Calculated properties

La₂PtCuAl₄ (Amm2)
functional: SevenNet-l3i5 (machine-learned potential)
remark: without LO-TO splitting
top zone-centre optical mode: 307 cm⁻¹

MnZn3Te2Se2 (Cmm2), on the lattice of MnNi3Te2Se2
functional: vdW-DF-cx
calculated band gap: 0.00 eV

Zr3Co4Si4 (Immm), -1.6% biaxial strain in the (001) plane
functional: r2SCAN meta-GGA
electronic density of states near the Fermi level (within about 0.4 eV): 0.627 states/eV per atom
average of the two in-plane principal stresses (tension taken as positive): -6.576 GPa

BeCdHgSe₃ (P3m1), under biaxial strain of -1% in the (0001) plane
functional: HSE06 hybrid DFT
volume: 24.7 A^3/atom

HfGeO₄ (Cmmm), under biaxial strain of -2.4% in the (100) plane
functional: r2SCAN meta-GGA
median of the optical transition energies: 10.65 eV
energy relative to the unstrained structure: 23.65 meV/atom
average of the two in-plane principal stresses (tension taken as positive): -14.88 GPa

ZrCr₃Al₂C₂ (P3m1)
functional: HSE06 hybrid DFT
lowest ω_opt(Γ) (< 0 if imaginary): 101.8 cm⁻¹

Rh₅Al₃ (Cmmm), under biaxial strain of +0.5% in the (001) plane
functional: SCAN+rVV10
electronic density of states near the Fermi level (within about 0.2 eV): 0.514 states/eV per atom

NiTi (P31m), +2% uniaxial deformation along [0001]
functional: r2SCAN meta-GGA
spin polarization P close to the Fermi level: 21.59 %
maximum atom-resolved spin moment: 0.334 Bohr magnetons

Hf3Zr2VN6 (P3m1), -1% biaxial strain in the (0001) plane
functional: HISS
electronic density of states near the Fermi level (within about 0.4 eV): 0.253 states/eV per atom
energy relative to the unstrained structure: 4.351 meV/atom
average of the two in-plane principal stresses (tension taken as positive): -6.708 GPa

La2Fe3ZnSb4 (P-4m2)
functional: SOGGA
heat of formation: -0.41 eV atom⁻¹

Ba3CaSn2O8 (P-3m1)
functional: GGA-PBEsol
lowest ω_opt(Γ) (< 0 if imaginary): -104.1 cm⁻¹

Cs2NiBrCl5 (I4mm), +2.4% biaxial strain in the (001) plane, other dimensions held
functional: GGA-PBEsol
remark: doubtful
electron effective mass m*: 1.06 m_0

TaNi₆Cd (P4/mmm), under biaxial strain of -1% in the (001) plane
functional: LAK
volume: 12.9 A^3/atom

Ti4FeRh (P4/mmm)
functional: AM05
electronic density of states near the Fermi level (within about 0.2 eV): 0.827 states/eV per atom

ZrNbNi₁₂Sb₂ (I4/mmm)
functional: HSE06 hybrid DFT
volume: 12.4 A^3/atom

ZnSb₂Te (R3m)
functional: PBEsol+D3
c33: 72.54 GPa
c44: 17.33 GPa
Voigt-Reuss-Hill Poisson ratio ν_VRH: 0.323